Simulation summary

N$_{6}$Nb$_{4}$TiV (Pmm2) (at 12 GPa) was studied in DFT (LDA), where its density of states within about 0.4 eV of the Fermi level equals 0.512 states/eV per atom.
Within SCAN, W2Mn3Si (P63/mmc) (-1.2% uniaxial strain along [0001]) is found to have a density of states within about 0.4 eV of the Fermi level of 0.715 states/eV per atom, a spin polarisation near the Fermi level of 43.13 % and a largest spin moment on one atom of 1.692 μB.
Within DFT (r2SCAN), CN$_{2}$NbTa$_{2}$ (Cm) (Cm order with 56% unlike pairs) is found to have a density of states within about 0.4 eV of the Fermi level of 0.216 states/eV per atom.
Within WC, In$_{2}$Pd$_{9}$Sn (P$\bar{3}$m1) (remark: doubtful) is found to have a density of states within about 0.4 eV of the Fermi level of 0.572 states/eV per atom.
Within DFT (r2SCAN), MoS$_{4}$V (P$\bar{3}$m1) is found to have a density of states within about 0.4 eV of the Fermi level of 0.149 states/eV per atom, a spin polarisation near the Fermi level of -34.18 % and a largest spin moment on one atom of 0.841 μB.
Within vdW-DF-C09, NbO$_{8}$RuV$_{2}$ (C2/m) is found to have a density of states within about 0.4 eV of the Fermi level of 0.444 states/eV per atom, a spin polarisation near the Fermi level of 22.22 % and a largest spin moment on one atom of 0.358 μB.
Within r2SCAN+rVV10, TaWMo2Se8 (Cm) (remark: doubtful) is found to have a density of states within about 0.4 eV of the Fermi level of 0.256 states/eV per atom.
Within PW91, Co7Si4 (P-6m2) is found to have a density of states within about 0.4 eV of the Fermi level of 1.029 states/eV per atom, a spin polarisation near the Fermi level of -21.05 % and a largest spin moment on one atom of 0.907 μB.
CHf$_{4}$N$_{5}$Zr$_{2}$ (Cm) was studied in AM05, where its density of states within about 0.4 eV of the Fermi level equals 0.277 states/eV per atom.
HfNTa (Pm) was studied in AM05, where its density of states within about 0.4 eV of the Fermi level equals 0.363 states/eV per atom.
Within PBE+D3(BJ), CuS2 (Pa-3) (started as Pa-3) is found to have a density of states within about 0.4 eV of the Fermi level of 0.472 states/eV per atom.
ordered Sn$_{0.25}$Si$_{1.25}$Ge$_{0.5}$C (P3m1) was studied in DFT (LDA), where its density of states within about 0.4 eV of the Fermi level equals 0.169 states/eV per atom.
Co$_{2}$Fe$_{3}$Ni$_{7}$ (Amm2) (+1% uniaxial strain along [001]) was studied in DFT-PBEsol, where its density of states within about 0.4 eV of the Fermi level equals 0.826 states/eV per atom, its spin polarisation near the Fermi level equals -50.56 %, its largest spin moment on one atom equals 2.754 μB, its energy relative to the unstrained cell equals 0.821 meV/atom and its uniaxial stress, positive in tension equals 2.738 GPa.
Within DFT-PBEsol, Ti3P-type SiTa$_{3}$ (+1.6% uniaxial strain along [001], other dimensions held) is found to have a density of states within about 0.4 eV of the Fermi level of 0.586 states/eV per atom, an energy relative to the unstrained cell of 4.194 meV/atom and a uniaxial stress, positive in tension of 5.043 GPa.
Co$_{6}$LiN$_{4}$ (P$\bar{6}$m2) was studied in DFT-PBEsol, where its density of states within about 0.4 eV of the Fermi level equals 0.932 states/eV per atom, its spin polarisation near the Fermi level equals -1.02 % and its largest spin moment on one atom equals 0.126 μB.
Within DFT-PBEsol, HfN$_{6}$Zr$_{5}$ (Cm) (-1.6% biaxial strain in the (001) plane) is found to have a density of states within about 0.4 eV of the Fermi level of 0.248 states/eV per atom, an energy relative to the unstrained cell of 10.53 meV/atom and a mean in-plane stress, positive in tension of -9.139 GPa.
Ru2IrNiSi8 (P2/m) (-0.5% biaxial strain in the (001) plane) was studied in DFT-PBEsol, where its density of states within about 0.4 eV of the Fermi level equals 0.418 states/eV per atom, its energy relative to the unstrained cell equals 0.303 meV/atom and its mean in-plane stress, positive in tension equals -0.592 GPa.
Within r2SCAN+D3(BJ), MoReS$_{8}$W$_{2}$ (P$\bar{6}$m2) is found to have a density of states within about 0.4 eV of the Fermi level of 0.289 states/eV per atom.
MoPt2Si3 (Pmc21) (-1% uniaxial strain along [001]) was studied in DFT-PBE, where its density of states within about 0.4 eV of the Fermi level equals 0.201 states/eV per atom.
Within GFN1-xTB (tight binding), ReMo<sub>3</sub>S<sub>5</sub>Se<sub>3</sub> (Pm) (under biaxial strain of +1.5% in the (001) plane) (remark: doubtful: it relaxed to a cell whose proportions differ from the given one's by over 8%) is found to have a density of states within about 0.4 eV of the Fermi level of 0.285 states/eV per atom, an energy relative to the unstrained cell of 3.644 meV/atom and a mean in-plane stress, positive in tension of 2.103 GPa.
Al$_{2}$Bi$_{3}$O$_{9}$Ti (P4/mmm) (at 4 GPa) was studied in DFT (LDA), where its density of states within about 0.4 eV of the Fermi level equals 0.183 states/eV per atom.
Within PBE+D3(BJ), Se$_{4}$SnV (P2/m) is found to have a density of states within about 0.4 eV of the Fermi level of 0.545 states/eV per atom and a largest spin moment on one atom of 0.968 μB.
Within DFT-PBE, ordered W$_{0.5}$Mo$_{0.5}$N (P6$_{3}$/mmc) is found to have a density of states within about 0.4 eV of the Fermi level of 0.399 states/eV per atom and an energy relative to the P3m1 order with 12% unlike pairs of 36.05 meV/atom.
ordered Mg$_{0.5}$Cd$_{0.5}$ (Pmma) was studied in DFT-PBE, where its density of states within about 0.4 eV of the Fermi level equals 0.297 states/eV per atom.
Within WC, CoPt$_{3}$Si$_{4}$ (P2$_{1}$/m) (+3% biaxial strain in the (010) plane) is found to have a density of states within about 0.4 eV of the Fermi level of 0.278 states/eV per atom.
Within DFT-PBEsol, Nb$_{3}$O$_{8}$W (C2/m) (+1.5% uniaxial strain along [010]) (remark: doubtful: the average over energy may be far from the value at the Fermi level itself, and can even change the other way) is found to have a density of states within about 0.4 eV of the Fermi level of 0.468 states/eV per atom.
C$_{3}$N$_{4}$Ti$_{7}$ (R3m) (+1.5% biaxial strain in the (11-20) plane) was studied in DFT (r2SCAN), where its density of states within about 0.4 eV of the Fermi level equals 0.318 states/eV per atom, its energy relative to the unstrained cell equals 8.100 meV/atom and its mean in-plane stress, positive in tension equals 8.738 GPa.
Li3Ag3H5Br (P3m1) was studied in DFT (LDA), where its density of states within about 0.4 eV of the Fermi level equals 0.086 states/eV per atom.
Within revTPSS, IrO$_{8}$Ru$_{3}$ (C2/m) (-0.75% biaxial strain in the (001) plane) is found to have a density of states within about 0.4 eV of the Fermi level of 0.512 states/eV per atom.
Within DFT-PBEsol, IrMnNbNi (Pmm2) (-0.5% uniaxial strain along [100]) is found to have a density of states within about 0.4 eV of the Fermi level of 0.955 states/eV per atom, a largest spin moment on one atom of 2.620 μB, an energy relative to the unstrained cell of 0.358 meV/atom and a uniaxial stress, positive in tension of -1.359 GPa.
NiPd (P$\bar{6}$m2) (spins alternating (10-10) planes) was studied in DFT-PBE (remark: doubtful), where its density of states within about 0.4 eV of the Fermi level equals 1.958 states/eV per atom.
Within DFT-PBEsol, AgAuTe (Fddd) is found to have a density of states within about 0.4 eV of the Fermi level of 0.101 states/eV per atom.